(Sc2O3)0.286(HfO2)0.496(La2O3)0.218 glass by r2SCAN meta-GGA (remark: a learned potential made the glass) => static dielectric constant 22.0
amorphous Si71Al17Sr12 oxide by r2SCAN meta-GGA (remark: a learned potential made the glass) => static dielectric constant 5.62
(HfO2)0.62(SrO)0.38 glass by r2SCAN meta-GGA (remark: a learned potential made the glass) => static dielectric constant 16.2
amorphous Si91Al9 oxide by r2SCAN meta-GGA (remark: a learned potential made the glass) => static dielectric constant 3.97
Al0.89Si0.11O0.964N0.394 glass by r2SCAN meta-GGA (remark: a learned potential made the glass) => static dielectric constant 9.18
(Al2O3)0.423(TiO2)0.462(Y2O3)0.115 glass by r2SCAN meta-GGA (remark: a learned potential made the glass) => static dielectric constant 15.2
a-HfAlTiOx (Hf:Al:Ti = 55:31:14) by r2SCAN meta-GGA (remark: a learned potential made the glass) => static dielectric constant 17.3
Si0.69Ca0.31O0.644N0.697 glass by r2SCAN meta-GGA (remark: a learned potential made the glass) => static dielectric constant 9.50
Ga2O3–In2O3–ZnO glass (46.7 mol% Ga2O3, 40.2 mol% In2O3, 13.1 mol% ZnO) by r2SCAN meta-GGA (remark: a learned potential made the glass) => static dielectric constant 12.6
(HfO2)0.872(SiO2)0.103(Ta2O5)0.026 glass by r2SCAN meta-GGA (remark: a learned potential made the glass) => static dielectric constant 18.7
(Al2O3)0.281(SnO2)0.519(In2O3)0.2 glass by r2SCAN meta-GGA (remark: a learned potential made the glass) => static dielectric constant 12.7
Si72H20C8 glass (2.200 g/cm3) by r2SCAN meta-GGA (remark: a learned potential made the glass) => static dielectric constant 13.6
(SnO2)0.6(In2O3)0.176(WO3)0.224 glass by r2SCAN meta-GGA (remark: a learned potential made the glass) => static dielectric constant 17.4
(SiO2)0.644(Li2O)0.13(ZrO2)0.226 glass by r2SCAN meta-GGA (remark: a learned potential made the glass) => static dielectric constant 7.40
Si51C24H13N12 glass (2.488 g/cm3) by r2SCAN meta-GGA (remark: a learned potential made the glass) => static dielectric constant 11.4
(SiO2)0.864(La2O3)0.136 glass by r2SCAN meta-GGA (remark: a learned potential made the glass) => static dielectric constant 7.68